Computed values

When Mg5VO6 in C2/m is calculated with r2SCAN+DMFT at 600 K, paramagnetic, the maximum instantaneous local moment along a single axis (DMFT) is 2.99 μ_B, the largest long-lived local moment along one axis in paramagnetic DMFT is 2.93 μ_B and the computed energy gap of the paramagnetic state from dynamical mean-field theory is 3.6 eV. We ran PBEsol+DMFT at 600 K, paramagnetic on Fe11O12 in P-1 and found that its maximum instantaneous local moment along a single axis (DMFT) is 4.80 μ_B. When Fe2 Ge3 O8 in No. 12 is calculated with PBEsol+DMFT at 600 K, paramagnetic, the maximum instantaneous local moment along a single axis (DMFT) is 3.89 μ_B, the largest long-lived local moment along one axis in paramagnetic DMFT is 3.88 μ_B and the computed energy gap of the paramagnetic state from dynamical mean-field theory is 2.45 eV. We ran r2SCAN+DMFT at 600 K, paramagnetic on Mo1 O6 Y3 in No. 148 and found that its maximum instantaneous local moment along a single axis (DMFT) is 2.93 μ_B, its largest long-lived local moment along one axis in paramagnetic DMFT is 2.78 μ_B and its computed energy gap of the paramagnetic state from dynamical mean-field theory is 1.76 eV. When Cu3 Mn4 O12 Sr1 in No. 204 is calculated with r2SCAN+DMFT at 600 K, paramagnetic, the maximum instantaneous local moment along a single axis (DMFT) is 3.09 μ_B, the largest long-lived local moment along one axis in paramagnetic DMFT is 2.90 μ_B and the computed energy gap of the paramagnetic state from dynamical mean-field theory is 1.77 eV. We ran PBEsol+DMFT at 600 K, paramagnetic on Ga2 Ir1 O6 in No. 58 and found that its maximum instantaneous local moment along a single axis (DMFT) is 1.84 μ_B, its largest long-lived local moment along one axis in paramagnetic DMFT is 1.10 μ_B and its DMFT gap in the paramagnetic phase is 0.0 eV. When Co1 Ge2 Mg1 O6 in No. 15 is calculated with PBEsol+DMFT at 600 K, paramagnetic, the maximum instantaneous local moment along a single axis (DMFT) is 2.90 μ_B, the largest long-lived local moment along one axis in paramagnetic DMFT is 2.87 μ_B and the computed energy gap of the paramagnetic state from dynamical mean-field theory is 2.5 eV. When Fe1 Mg3 O4 in No. 12 is calculated with PBEsol+DMFT at 600 K, paramagnetic, the maximum instantaneous local moment along a single axis (DMFT) is 3.88 μ_B, the largest long-lived local moment along one axis in paramagnetic DMFT is 3.86 μ_B and the computed energy gap of the paramagnetic state from dynamical mean-field theory is 3.6 eV. When Ni1 O4 Sb2 in No. 135 is calculated with PBEsol+DMFT at 600 K, paramagnetic, the maximum instantaneous local moment along a single axis (DMFT) is 1.91 μ_B, the largest long-lived local moment along one axis in paramagnetic DMFT is 1.88 μ_B and the computed energy gap of the paramagnetic state from dynamical mean-field theory is 2.91 eV. We ran r2SCAN+DMFT at 600 K, paramagnetic on Mg3 O4 V1 in No. 13 and found that its maximum instantaneous local moment along a single axis (DMFT) is 2.98 μ_B, its largest long-lived local moment along one axis in paramagnetic DMFT is 2.91 μ_B and its computed energy gap of the paramagnetic state from dynamical mean-field theory is 3.89 eV. We ran r2SCAN+DMFT at 600 K, paramagnetic on Cr1 O5 Ti2 in No. 2 and found that its maximum instantaneous local moment along a single axis (DMFT) is 3.02 μ_B, its largest long-lived local moment along one axis in paramagnetic DMFT is 2.89 μ_B and its computed energy gap of the paramagnetic state from dynamical mean-field theory is 1.38 eV. When FeTi2O5 in Cmcm is calculated with PBEsol+DMFT at 600 K, paramagnetic, the maximum instantaneous local moment along a single axis (DMFT) is 3.86 μ_B, the largest long-lived local moment along one axis in paramagnetic DMFT is 3.80 μ_B and the computed energy gap of the paramagnetic state from dynamical mean-field theory is 1.1 eV.